With rev-vdW-DF2, we obtain for RuCl(CO)$_3$(a) → Ru(CO)$_3$(a) + Cl(a) on the (110) face of CsCl-prototype RuSi terminated by both Ru and Si a TS Ru···Cl distance (bond cleavage) of 3.10 Å, a ν$_{imag}$ of the transition state (magnitude, slab frozen) of 84 cm⁻¹, a q$_{ads}$(TS), net Bader charge of -0.63 e and a ZPE correction to the forward barrier of -0.01 eV.
With RPBE//rev-vdW-DF2, we obtain for the dissociation of adsorbed Al(CH$_3$CH(CH$_2$)CH$_3$)2I into adsorbed Al(CH$_3$CH(CH$_2$)CH$_3$)2 and I on Al-terminated Al$_3$Ti(110) (remark: this method puts whole depositions too far uphill) an energy of reaction with all species adsorbed separately of -0.36 eV.